First-principles data

The reaction Si-C + H2S → Si-SH + H-C of one molecule with one Si-C bond in OSG network (SiCOH) of composition Si32C16O48H32 whose bridging units are 25% CH2 (product configuration for scission of one 1.84 Å bond selected as typical, originally with 3 O and 1 C on the attacked Si and 2 H and 2 Si on the outgoing C, whose other bonds lay at 110°, 110° and 110° to it) was studied in r²SCAN+rVV10 (remark: the glass is a bond-switching model), where its Si···C separation of the attacked centre and the leaving atom equals 3.53 angstrom, its Si–S distance (attacked atom to the molecule's S) equals 2.16 angstrom, its S(molecule)–H(transferred) distance equals 2.65 angstrom and its distance d(C–H) between the leaving and transferred atoms equals 1.09 angstrom.